Computed values

pre-reactive complex for gas-phase oxygen atom transfer, IrCl(CO)$_{2}$ + N$_{2}$O -> IrOCl(CO)$_{2}$ + N$_{2}$, spin-zero state by ωB97X-D3(BJ) -> entropy at 298 K and 1 bar relative to the separated reactants -147.1 J/(mol K), total Hirshfeld charge on the first reactant's atoms -0.18 e
amorphous In-Ga-Zn oxide (In:Ga:Zn = 2:1:2), Zn atom (neighbours O at 1.90, 2.01 and 2.03 Å; H at 1.57 Å; nearest metal Zn at 2.79 Å; 1.57 Å from the defect) at an O vacancy with one H 3.2 Å away (charge -1; as H on metal; the missing O was bonded to 1 In, 1 Ga and 2 Zn; the metals nearest to the vacant site are Ga at 1.5 Å, In at 1.9 Å, Zn at 2.2 Å, In at 3.0 Å and In at 3.6 Å) by r2SCAN ΔSCF (remark: not checked against measurements; a learned potential made the glass; metals trap two of the electrons, and in HSE06 such forms are almost never as stable as charge +1; without the cell's charged background, about 0.2 eV higher per unit of positive charge) -> core-level Zn 2p binding-energy shift (relative to its element's mean in the defect-free film) 0.20 eV
an extra Ir atom in amorphous sp²-bonded BN, charge -1, mean over cells' lowest sites by r²SCAN (remark: this method missed its lab check; the glass is a bond-switching model) -> distance from Ir to its nearest atom 1.98 Å
monoclinic HfO2 in P21/c, Ta on Hf's site next to Zr on Hf's site, charge 0, spin 1/2, about C1 symmetry, nucleus: Zr with 7 O at 2.04 to 2.28 Å, part of the defect, 3.4 Å from the atom with the most spin by DD-PBE0 on HSE06 geometries (remark: hardly checked against measurements for such a metal; the isotropic part lacks core polarization) -> axial ⁹¹Zr hyperfine coupling b (A∥ = a + 2b) 0.56 MHz